First-principles data

Crystal; System; Theory; Remark; Result
Si(111), with one OH on each top Si atom; ordered monolayer of the aminosilane C16H37NSi (O-H* + R-SiMe2(NMe2) → O-SiMe2R* + HNMe2, R = dodecyl), 2-molecule cell, 2.23 molecules/nm²; rev-vdW-DF2; -; "N_gauche in the tails 0 per cell; average number of bonds between adsorbate and surface, Nb 1 per molecule; average adsorbate–substrate bond length d(Si–O) 1.67 Å"
clean TiN(100); ordered monolayer of the amine C10H6F17N (R-NH2 → RNH2*, R = 1H,1H,2H,2H-perfluorodecyl), 1-molecule cell, 2.8 molecules/nm²; rev-vdW-DF2; -; "N_gauche in the tails 0 per cell; average number of bonds between adsorbate and surface, Nb 1 per molecule; molecule–substrate bond length d(N–Ti) 2.31 Å"
bare (0001) surface of θ-TaN ending in an Ta layer; ordered monolayer of the thiol C12H26S (R-SH → RS* + ½ H2, R = dodecyl), 2-molecule cell, 5.38 molecules/nm²; rev-vdW-DF2; -; "N_gauche in the tails 0 per cell; average number of bonds between adsorbate and surface, Nb 3 per molecule; average adsorbate–substrate bond length d(S–Ta) 2.51 Å"
bare Al(111); ordered monolayer of the alkyne C12H5F17 (R-C≡CH → RCC* + ½ H2, R = 1H,1H,2H,2H-perfluorodecyl), 3.63 molecules per nm², 1 per cell; rev-vdW-DF2; -; "N_gauche in the tails 0 per cell; average number of bonds between adsorbate and surface, Nb 2 per molecule; average adsorbate–substrate bond length d(C–Al) 2.18 Å"
bare Ir(111) substrate; ordered monolayer of the thiol C11H22S (R-SH → RS* + ½ H2, R = undec-10-enyl), 1-molecule cell, 3.93 molecules/nm²; rev-vdW-DF2; -; "N_gauche in the tails 0 per cell; average number of bonds between adsorbate and surface, Nb 3 per molecule; average adsorbate–substrate bond length d(S–Ir) 2.55 Å"
adsorbate-free rutile-type SnO2(110); ordered monolayer of the thiol C6H5F9S (R-SH → RS* + H*, R = 1H,1H,2H,2H-perfluorohexyl, H* on a surface anion), 2-molecule cell, 3.11 molecules/nm²; rev-vdW-DF2; sensitive to the slab's thickness; "N_gauche in the tails 0 per cell; average number of bonds between adsorbate and surface, Nb 1 per molecule; average adsorbate–substrate bond length d(S–Sn) 2.51 Å"
monoclinic HfO2(001) hydroxylated to 7.6 bridging OH nm⁻²; ordered monolayer of the silanetriol C12H28O3Si (O-H* + R-Si(OH)3 → O-Si(OH)2R* + H2O, R = dodecyl), 1-molecule cell, 3.79 molecules/nm²; rev-vdW-DF2; the silanes aren't cross-linked; "N_gauche in the tails 0 per cell; average number of bonds between adsorbate and surface, Nb 3 per molecule; average adsorbate–substrate bond length d(Si–O) 1.80 Å; molecule–substrate bond length d(O–Hf) 2.26 Å"
bare GaN(10-10); ordered monolayer of the sulfonic acid C4H10O3S (R-SO3H → RSO3* + H*, R = butyl, H* on a surface anion), 4.06 molecules per nm², 2 per cell; rev-vdW-DF2; -; "N_gauche in the tails 0 per cell; average number of bonds between adsorbate and surface, Nb 1.5 per molecule; average adsorbate–substrate bond length d(O–Ga) 1.96 Å"
bare RuO2(110); ordered monolayer of the carboxylic acid C5H10O2 (R-COOH → RCOO* + H*, R = butyl, H* on a surface anion), 2.55 molecules per nm², 1 per cell; rev-vdW-DF2; "r2SCAN+rVV10's magnetism here may be an artefact; without spin, though the layer may be magnetic"; "N_gauche in the tails 0 per cell; average number of bonds between adsorbate and surface, Nb 2 per molecule; average adsorbate–substrate bond length d(O–Ru) 2.09 Å"
H-terminated diamond(111), with one H on each top C atom; ordered monolayer of the alkyne C6H10 (C-H* + R-C≡CH → C-CH=CHR*, R = butyl), 1-molecule cell, 4.56 molecules/nm²; rev-vdW-DF2; -; "N_gauche in the tails 0 per cell; average number of bonds between adsorbate and surface, Nb 1 per molecule; bond length from the molecule's C to the surface's C 1.53 Å"
clean NiAl(110); ordered monolayer of the amine C10H6F17N (R-NH2 → RNH2*, R = 1H,1H,2H,2H-perfluorodecyl), 2-molecule cell, 2.47 molecules/nm²; rev-vdW-DF2; -; "N_gauche in the tails 0 per cell; average number of bonds between adsorbate and surface, Nb 1 per molecule; average adsorbate–substrate bond length d(N–Al) 2.12 Å"
bare Ni(111); ordered monolayer of the alkyne C12H5F17 (R-C≡CH → RCC* + ½ H2, R = 1H,1H,2H,2H-perfluorodecyl), 3.21 molecules per nm², 1 per cell; rev-vdW-DF2; -; "N_gauche in the tails 0 per cell; average number of bonds between adsorbate and surface, Nb 6 per molecule; average adsorbate–substrate bond length d(C–Ni) 1.98 Å"
bare Pt(111) substrate; ordered monolayer of the sulfonic acid C4H10O3S (R-SO3H → RSO3* + ½ H2, R = butyl), 2-molecule cell, 4.28 molecules/nm²; rev-vdW-DF2; includes a rearrangement of the surface; "N_gauche in the tails 0 per cell; average number of bonds between adsorbate and surface, Nb 2.5 per molecule; average adsorbate–substrate bond length d(O–Pt) 2.22 Å"
bare AlN(10-10); ordered monolayer of the carboxylic acid C12H25NO2 (R-COOH → RCOO* + H*, R = 11-aminoundecyl, H* on a surface anion), 3.24 molecules per nm², 1 per cell; rev-vdW-DF2; -; "N_gauche in the tails 0 per cell; average number of bonds between adsorbate and surface, Nb 2 per molecule; average adsorbate–substrate bond length d(O–Al) 1.89 Å"
bare monoclinic ZrO2(001); ordered monolayer of the alcohol C4H10O (R-OH → RO* + H*, R = butyl, H* on a surface anion), 3.73 molecules per nm², 1 per cell; rev-vdW-DF2; -; "N_gauche in the tails 0 per cell; average number of bonds between adsorbate and surface, Nb 2 per molecule; average adsorbate–substrate bond length d(O–Zr) 2.17 Å"
bare Au(111) substrate; ordered monolayer of the thiol C6H5F9S (R-SH → RS* + ½ H2, R = 1H,1H,2H,2H-perfluorohexyl), 1-molecule cell, 2.29 molecules/nm²; rev-vdW-DF2; "without the metal adatoms that real thiolates bind; without the herringbone reconstruction"; "N_gauche in the tails 0 per cell; average number of bonds between adsorbate and surface, Nb 2 per molecule; average adsorbate–substrate bond length d(S–Au) 2.47 Å"
bare Ta(110); ordered monolayer of the sulfonic acid C8H18O3S (R-SO3H → RSO3* + ½ H2, R = octyl), 5.21 molecules per nm², 2 per cell; rev-vdW-DF2; -; "N_gauche in the tails 0 per cell; average number of bonds between adsorbate and surface, Nb 2.5 per molecule; average adsorbate–substrate bond length d(O–Ta) 2.22 Å"
bare Cu(100) substrate; ordered monolayer of the sulfonic acid C4H10O3S (R-SO3H → RSO3* + ½ H2, R = butyl), 2-molecule cell, 5.26 molecules/nm²; rev-vdW-DF2; -; "N_gauche in the tails 0 per cell; average number of bonds between adsorbate and surface, Nb 3 per molecule; average adsorbate–substrate bond length d(O–Cu) 2.10 Å"
bare Nb(110) substrate; ordered monolayer of the thiol C8H18S (R-SH → RS* + ½ H2, R = octyl), 2-molecule cell, 5.21 molecules/nm²; rev-vdW-DF2; -; "N_gauche in the tails 0 per cell; average number of bonds between adsorbate and surface, Nb 3.5 per molecule; average adsorbate–substrate bond length d(S–Nb) 2.53 Å"
bare hexagonal La2O3(0001); ordered monolayer of the alcohol C10H5F17O (R-OH → RO* + H*, R = 1H,1H,2H,2H-perfluorodecyl, H* on a surface anion), 3.74 molecules per nm², 2 per cell; rev-vdW-DF2; includes a rearrangement of the surface; "N_gauche in the tails 0 per cell; average number of bonds between adsorbate and surface, Nb 2.5 per molecule; average adsorbate–substrate bond length d(O–La) 2.63 Å"
bare RuAl(110); ordered monolayer of the carboxylic acid C12H24O3 (R-COOH → RCOO* + ½ H2, R = 11-hydroxyundecyl), 5.32 molecules per nm², 2 per cell; rev-vdW-DF2; r2SCAN+rVV10's magnetism here may be an artefact; "N_gauche in the tails 0 per cell; average number of bonds between adsorbate and surface, Nb 2 per molecule; average adsorbate–substrate bond length d(O–Al) 1.90 Å; average adsorbate–substrate bond length d(O–Ru) 2.15 Å"
bare Ag(111) substrate; ordered monolayer of the alkyne C14H26 (R-C≡CH → RCC* + ½ H2, R = dodecyl), 1-molecule cell, 4.63 molecules/nm²; rev-vdW-DF2; -; "N_gauche in the tails 0 per cell; average number of bonds between adsorbate and surface, Nb 3 per molecule; average adsorbate–substrate bond length d(C–Ag) 2.30 Å"